| Formula | Symmetry | Case | Functional | Result |
|---|---|---|---|---|
| BeZn3Se2Te2 | Pmm2 | at 3 GPa | PBEsol | lowest Γ-point phonon frequency excluding acoustic modes (imaginary reported as negative) 44.00 cm-1; mean electronic dielectric constant ε_∞ 7.921; long-wavelength index of refraction (isotropic average) 2.814 |
| Ag2PtPd3S6 | P-3m1 | - | r²SCAN | lowest Γ-point phonon frequency excluding acoustic modes (imaginary reported as negative) 54.43 cm-1 |